{"formula": "Cs2WBr6", "sg": "Fm-3m", "xc": "DFT-r2SCAN", "remark": "doubtful: a missing or small moment may come from starting with too little spin, or none", "density of states within about 0.2 eV of the Fermi energy [states/eV per atom]": 1.374}
{"formula": "WRuAl₂", "sg": "P4/mmm", "xc": "vdW-DF-cx", "density of states within about 0.2 eV of the Fermi energy [states/eV per atom]": 0.723, "mean magnitude of the group velocity on the Fermi surface [10⁵ m/s]": 4.533}
{"formula": "WSn₂", "sg": "I4/mcm", "xc": "DFT (LDA)", "density of states within about 0.2 eV of the Fermi energy [states/eV per atom]": 0.451}
{"formula": "VNbWC₃", "sg": "I4mm", "case": "+1.5% uniaxial strain along [100], other dimensions held", "xc": "WC", "density of states within about 0.2 eV of the Fermi energy [states/eV per atom]": 0.485}
{"formula": "Zn₃Si", "sg": "P6₃/mmc", "case": "on the lattice of Cu3Si", "xc": "HSE12s", "density of states within about 0.2 eV of the Fermi energy [states/eV per atom]": 0.276}
{"formula": "WCrSi₂C₄", "sg": "P3m1", "case": "on the lattice of WMoSi2C4", "xc": "DFT-PBEsol", "density of states within about 0.2 eV of the Fermi energy [states/eV per atom]": 0.433, "spin polarization near the Fermi level [%]": 8.24, "largest atomic spin magnetic moment [μB]": 1.108}
{"formula": "BaLuTe₂", "sg": "P4/mmm", "xc": "optB86b-vdW", "density of states within about 0.2 eV of the Fermi energy [states/eV per atom]": 0.533, "mean magnitude of the group velocity on the Fermi surface [10⁵ m/s]": 5.695}
{"formula": "ScHfIrRh", "sg": "F-43m", "xc": "rSCAN", "density of states within about 0.2 eV of the Fermi energy [states/eV per atom]": 0.602, "mean magnitude of the group velocity on the Fermi surface [10⁵ m/s]": 5.286}